First-principles data

According to LAK on r²SCAN geometries, a Zn atom (bonded to 5 O; 1.57 Å from the defect) at an O vacancy (charge +2; the missing O was bonded to 2 In and 2 Zn; nearest metals Zn at 1.6 Å, Zn at 1.9 Å, In at 2.5 Å, In at 2.6 Å and Ga at 3.0 Å) in amorphous InGaZnO4 (cooled at 270 K/ps) (remark: such values missed their lab check; a learned potential made the glass; includes a lasting rearrangement of the glass) has a ⁶⁷Zn NMR quadrupolar coupling parameter C_Q of 24.6 MHz.

According to r2SCAN, a Zn atom (bonded to 3 O; 1.51 Å from the defect) at an O vacancy (charge 0; the missing O was bonded to 1 In, 1 Ga and 1 Zn; nearest metals Zn at 1.5 Å, Ga at 1.6 Å, In at 2.5 Å, Ga at 3.1 Å and Ga at 3.1 Å) in amorphous In-Ga-Zn oxide (In:Ga:Zn = 1:3:2) (remark: such values missed their lab check; a learned potential made the glass; the sign means little, as η is near 1) has a ⁶⁷Zn NMR quadrupolar coupling parameter C_Q of 20.8 MHz and a quadrupolar asymmetry of 0.97.

At the LAK on r²SCAN geometries level, a Zn atom (bonded to 4 O; 3.86 Å from the defect) at an O vacancy holding one H (charge -1; as H on metal; the missing O was bonded to 1 In and 3 Zn; nearest metals Ga at 1.5 Å, In at 1.8 Å, Zn at 2.5 Å, Zn at 2.6 Å and Zn at 3.3 Å) in amorphous In-Ga-Zn oxide (In:Ga:Zn = 1:1:4) (remark: such values missed their lab check; a learned potential made the glass; metals trap two of the electrons, and in HSE06 such forms are almost never as stable as charge +1; the sign means little, as η is near 1) shows a ⁶⁷Zn NMR quadrupolar coupling parameter C_Q of 21.9 MHz.

At the LAK on r²SCAN geometries level, a Zn atom (bonded to 4 O at 1.93 to 2.24 Å) in amorphous mixed oxide of indium, gallium and zinc in the atomic proportions 1:3:6 (defect-free, quenched sample 1) (remark: such values missed their lab check; a learned potential made the glass) shows a ⁶⁷Zn NMR quadrupolar coupling parameter C_Q of 36.9 MHz.

At the r2SCAN level, a Zn atom (bonded to 4 O; 3.94 Å from the defect) at interstitial H (charge -1; as H on metal; nearest metals In at 1.8 Å, In at 1.9 Å, Zn at 2.2 Å, Zn at 2.9 Å and Zn at 3.2 Å) in amorphous mixed oxide of indium, gallium and zinc in the atomic proportions 1:1:2 (remark: such values missed their lab check; a learned potential made the glass; usually not the lowest form at this charge; includes a lasting rearrangement of the glass) shows a ⁶⁷Zn NMR quadrupolar coupling parameter C_Q of 17.5 MHz and a quadrupolar asymmetry of 0.30.

At the r2SCAN level, a Zn atom (bonded to 4 O; 2.50 Å from the defect) at interstitial H (charge -1; as H on metal; nearest metals Zn at 1.7 Å, In at 1.7 Å, Zn at 2.5 Å, In at 3.1 Å and In at 3.3 Å) in amorphous mixed oxide of indium, gallium and zinc in the atomic proportions 5:1:3 (remark: such values missed their lab check; a learned potential made the glass; usually not the lowest form at this charge) shows a ⁶⁷Zn NMR quadrupolar coupling parameter C_Q of 13.9 MHz and a quadrupolar asymmetry of 0.46.

At the LAK on r²SCAN geometries level, a Zn atom (bonded to 4 O; 3.93 Å from the defect) at interstitial H (charge -1; as a hydroxyl; nearest metals Zn at 2.5 Å, Zn at 2.5 Å, Zn at 2.6 Å, Zn at 2.6 Å and Zn at 3.1 Å) in amorphous Ga-Zn oxide (Ga:Zn = 1:5) (remark: such values missed their lab check; a learned potential made the glass; metals trap two of the electrons, and in HSE06 such forms are almost never as stable as charge +1; includes a lasting rearrangement of the glass) shows a ⁶⁷Zn NMR quadrupolar coupling parameter C_Q of -18.5 MHz.

According to LAK on r²SCAN geometries, a Zn atom (bonded to 4 O at 1.89 to 2.08 Å) (the higher in coupling of 2 such) in a-InZnO (In:Zn = 1:1) (defect-free, quenched sample 2) (remark: such values missed their lab check; a learned potential made the glass) has a ⁶⁷Zn NMR quadrupolar coupling parameter C_Q of 34.3 MHz.